Simulation summary

1. the gas-phase protolysis AlH(CH3)2 + H2O2 → AlH(CH3)(OOH) + CH4: transition-state theory with Eckart tunneling on PBE0-D3(BJ)//ωB97X-D3(BJ) (remark: the same calculation in ωB97M-V missed its lab check on rates; overstated, as the saddle lies below the reactants) log10 of the rate constant in cm³ molecule⁻¹ s⁻¹ (100 °C, high-pressure limit) -12.8, log10 of the rate constant in cm³ molecule⁻¹ s⁻¹ (200 °C, high-pressure limit) -13.0, log10 of the rate constant in cm³ molecule⁻¹ s⁻¹ (300 °C, high-pressure limit) -13.2, log10 of the rate constant in cm³ molecule⁻¹ s⁻¹ (400 °C, high-pressure limit) -13.2
2. vapor-phase abstraction reaction of B(CH3)3 with bromine atoms producing B(CH2)(CH3)2 and HBr: transition-state theory with Eckart tunneling on CCSD(T)//ωB97X-D3(BJ) (remark: this method's rates of abstraction were about tenfold off measurements; its basis overbinds saddles with such heavy atoms, so the barrier is probably too low) log10 of the rate constant in cm³ molecule⁻¹ s⁻¹ (100 °C, high-pressure limit) -16.1, log10 of the rate constant in cm³ molecule⁻¹ s⁻¹ (200 °C, high-pressure limit) -15.1, log10 of the rate constant in cm³ molecule⁻¹ s⁻¹ (300 °C, high-pressure limit) -14.4, log10 of the rate constant in cm³ molecule⁻¹ s⁻¹ (400 °C, high-pressure limit) -13.9
3. the gas-phase reaction MoCp2 + B(OH)(OSiH3)2 → MoH(OB(OSiH3)2)Cp2, second reactant: a molecular model of boron's hydroxyl; surface modeled: silica: transition-state theory with Eckart tunneling on ωB97M-V//ωB97X-D3(BJ) (remark: not checked against measurements; needs a change of spin, so may be far slower; another path, which needs no crossing of spins, may set the rate) log10 of the rate constant in cm³ molecule⁻¹ s⁻¹ (100 °C, singlet path, high-pressure limit) -22.5, log10 of the rate constant in cm³ molecule⁻¹ s⁻¹ (200 °C, singlet path, high-pressure limit) -21.3, log10 of the rate constant in cm³ molecule⁻¹ s⁻¹ (300 °C, singlet path, high-pressure limit) -20.4, log10 of the rate constant in cm³ molecule⁻¹ s⁻¹ (400 °C, singlet path, high-pressure limit) -19.8
4. gas-phase Ir(hfac)(CO)2 + CH4 oxidative addition yielding IrH(hfac)(CH3)(CO)2, hfac: hexafluoroacetylacetonate: transition-state theory with Eckart tunneling on PW6B95-D3(BJ)//ωB97X-D3(BJ) (remark: the same calculation in ωB97M-V missed its lab check on rates; may be far slower at low pressure) log10 of the rate constant in cm³ molecule⁻¹ s⁻¹ (100 °C, high-pressure limit) -34.7, log10 of the rate constant in cm³ molecule⁻¹ s⁻¹ (200 °C, high-pressure limit) -30.0, log10 of the rate constant in cm³ molecule⁻¹ s⁻¹ (300 °C, high-pressure limit) -26.8, log10 of the rate constant in cm³ molecule⁻¹ s⁻¹ (400 °C, high-pressure limit) -24.6
5. gas-phase ligand-exchange reaction ScCl3 + SiF4 → ScCl2F + SiClF3: transition-state theory with Eckart tunneling on CCSD(T)//ωB97X-D3(BJ) (remark: not checked against measurements; part of the path wasn't followed, so the barrier may be higher; its basis overbinds saddles with such heavy atoms, so the barrier is probably too low) log10 of the rate constant in cm³ molecule⁻¹ s⁻¹ (100 °C, high-pressure limit) -16.2, log10 of the rate constant in cm³ molecule⁻¹ s⁻¹ (200 °C, high-pressure limit) -15.7, log10 of the rate constant in cm³ molecule⁻¹ s⁻¹ (300 °C, high-pressure limit) -15.4, log10 of the rate constant in cm³ molecule⁻¹ s⁻¹ (400 °C, high-pressure limit) -15.2
6. gas-phase protolysis MoH2(EtCp)2 + N2H4 → MoH(NH2NH)(EtCp)2 + H2: transition-state theory with Eckart tunneling on PW6B95-D3(BJ)//ωB97X-D3(BJ) (remark: the same calculation in ωB97M-V missed its lab check on rates) log10 of the rate constant in cm³ molecule⁻¹ s⁻¹ (100 °C, high-pressure limit) -48.9, log10 of the rate constant in cm³ molecule⁻¹ s⁻¹ (200 °C, high-pressure limit) -41.7, log10 of the rate constant in cm³ molecule⁻¹ s⁻¹ (300 °C, high-pressure limit) -37.0, log10 of the rate constant in cm³ molecule⁻¹ s⁻¹ (400 °C, high-pressure limit) -33.7
7. gas-phase oxidative-addition pathway from Pt(CH3)2(CO) + HBr to PtH(CH3)2Br(CO): transition-state theory with Eckart tunneling on CCSD(T)//ωB97X-D3(BJ) (remark: the same calculation in ωB97M-V missed its lab check on rates; part of the path wasn't followed, so the barrier may be higher; overstated, as the saddle lies below the reactants; may be far slower at low pressure; its basis overbinds saddles with such heavy atoms, so the barrier is probably too low) log10 of the rate constant in cm³ molecule⁻¹ s⁻¹ (100 °C, high-pressure limit) -9.6, log10 of the rate constant in cm³ molecule⁻¹ s⁻¹ (200 °C, high-pressure limit) -9.7, log10 of the rate constant in cm³ molecule⁻¹ s⁻¹ (300 °C, high-pressure limit) -10.1, log10 of the rate constant in cm³ molecule⁻¹ s⁻¹ (400 °C, high-pressure limit) -10.5
8. gas-phase formation of SiCl2I2 and HCl from SiCl3I and HI by protonolysis: transition-state theory with Eckart tunneling on PBE0-D3(BJ)//ωB97X-D3(BJ) (remark: the same calculation in ωB97M-V missed its lab check on rates) log10 of the rate constant in cm³ molecule⁻¹ s⁻¹ (100 °C, high-pressure limit) -35.2, log10 of the rate constant in cm³ molecule⁻¹ s⁻¹ (200 °C, high-pressure limit) -30.5, log10 of the rate constant in cm³ molecule⁻¹ s⁻¹ (300 °C, high-pressure limit) -27.5, log10 of the rate constant in cm³ molecule⁻¹ s⁻¹ (400 °C, high-pressure limit) -25.3
9. the gas-phase protolysis Cu(acac)2 + HN(CH3)2 → Cu(N(CH3)2)(acac) + Hacac, Hacac: acetylacetone (enol), acac: acetylacetonate: transition-state theory with Eckart tunneling on PBE0-D3(BJ)//ωB97X-D3(BJ) (remark: the same calculation in ωB97M-V missed its lab check on rates) log10 of the rate constant in cm³ molecule⁻¹ s⁻¹ (100 °C, high-pressure limit) -23.8, log10 of the rate constant in cm³ molecule⁻¹ s⁻¹ (200 °C, high-pressure limit) -21.7, log10 of the rate constant in cm³ molecule⁻¹ s⁻¹ (300 °C, high-pressure limit) -20.3, log10 of the rate constant in cm³ molecule⁻¹ s⁻¹ (400 °C, high-pressure limit) -19.3
10. gas-phase formation of SiH(OH)3 and HCl from SiHCl(OH)2 and H2O by protonolysis: transition-state theory with Eckart tunneling on PBE0-D3(BJ)//ωB97X-D3(BJ) (remark: the same calculation in ωB97M-V missed its lab check on rates) log10 of the rate constant in cm³ molecule⁻¹ s⁻¹ (100 °C, high-pressure limit) -22.8, log10 of the rate constant in cm³ molecule⁻¹ s⁻¹ (200 °C, high-pressure limit) -21.0, log10 of the rate constant in cm³ molecule⁻¹ s⁻¹ (300 °C, high-pressure limit) -19.8, log10 of the rate constant in cm³ molecule⁻¹ s⁻¹ (400 °C, high-pressure limit) -19.0
11. gas-phase protolysis TaH3Cp2 + N2H4 → TaH3(NH2NH)Cp + CpH: transition-state theory with Eckart tunneling on PW6B95-D3(BJ)//ωB97X-D3(BJ) (remark: the same calculation in ωB97M-V missed its lab check on rates) log10 of the rate constant in cm³ molecule⁻¹ s⁻¹ (100 °C, high-pressure limit) -34.0, log10 of the rate constant in cm³ molecule⁻¹ s⁻¹ (200 °C, high-pressure limit) -29.9, log10 of the rate constant in cm³ molecule⁻¹ s⁻¹ (300 °C, high-pressure limit) -27.2, log10 of the rate constant in cm³ molecule⁻¹ s⁻¹ (400 °C, high-pressure limit) -25.2
12. the gas-phase abstraction Ga(C2H5)3 + NH2 → Ga(C2H4)(C2H5)2 + NH3: transition-state theory with Eckart tunneling on ωB97M-V//ωB97X-D3(BJ) (remark: overstated, as the saddle lies below the reactants) log10 of the rate constant in cm³ molecule⁻¹ s⁻¹ (100 °C, high-pressure limit) -9.2, log10 of the rate constant in cm³ molecule⁻¹ s⁻¹ (200 °C, high-pressure limit) -9.3, log10 of the rate constant in cm³ molecule⁻¹ s⁻¹ (300 °C, high-pressure limit) -9.7, log10 of the rate constant in cm³ molecule⁻¹ s⁻¹ (400 °C, high-pressure limit) -10.1
13. gas-phase oxygen transfer Ir(hfac)(CO)2 + N2O → IrO(hfac)(CO)2 + N2, hfac: hexafluoroacetylacetonate: transition-state theory with Eckart tunneling on r2SCAN-D4//ωB97X-D3(BJ) (remark: the same calculation in ωB97M-V missed its lab check on rates; a far lower saddle may exist) log10 of the rate constant in cm³ molecule⁻¹ s⁻¹ (100 °C, high-pressure limit) -36.7, log10 of the rate constant in cm³ molecule⁻¹ s⁻¹ (200 °C, high-pressure limit) -31.7, log10 of the rate constant in cm³ molecule⁻¹ s⁻¹ (300 °C, high-pressure limit) -28.5, log10 of the rate constant in cm³ molecule⁻¹ s⁻¹ (400 °C, high-pressure limit) -26.2
14. the gas-phase abstraction Ti(CH3)Cl3 + NH2 → Ti(CH2)Cl3 + NH3: transition-state theory with Eckart tunneling on r2SCAN-D4//ωB97X-D3(BJ) (remark: not checked against measurements) log10 of the rate constant in cm³ molecule⁻¹ s⁻¹ (100 °C, high-pressure limit) -13.0, log10 of the rate constant in cm³ molecule⁻¹ s⁻¹ (200 °C, high-pressure limit) -13.0, log10 of the rate constant in cm³ molecule⁻¹ s⁻¹ (300 °C, high-pressure limit) -12.9, log10 of the rate constant in cm³ molecule⁻¹ s⁻¹ (400 °C, high-pressure limit) -12.9
15. vapor-phase H2S addition to MoO2Cl2 producing MoO(OH)(SH)Cl2: transition-state theory with Eckart tunneling on ωB97M-V//ωB97X-D3(BJ) (remark: not checked against measurements; may be far slower at low pressure) log10 of the rate constant in cm³ molecule⁻¹ s⁻¹ (100 °C, high-pressure limit) -26.5, log10 of the rate constant in cm³ molecule⁻¹ s⁻¹ (200 °C, high-pressure limit) -24.0, log10 of the rate constant in cm³ molecule⁻¹ s⁻¹ (300 °C, high-pressure limit) -22.2, log10 of the rate constant in cm³ molecule⁻¹ s⁻¹ (400 °C, high-pressure limit) -20.9
16. gas-phase formation of SiHI2N(CH3)2 and H2 from SiH2IN(CH3)2 and HI by protonolysis: transition-state theory with Eckart tunneling on ωB97M-V//ωB97X-D3(BJ) (remark: this method missed its lab check on rates) log10 of the rate constant in cm³ molecule⁻¹ s⁻¹ (100 °C, high-pressure limit) -32.2, log10 of the rate constant in cm³ molecule⁻¹ s⁻¹ (200 °C, high-pressure limit) -28.1, log10 of the rate constant in cm³ molecule⁻¹ s⁻¹ (300 °C, high-pressure limit) -25.4, log10 of the rate constant in cm³ molecule⁻¹ s⁻¹ (400 °C, high-pressure limit) -23.5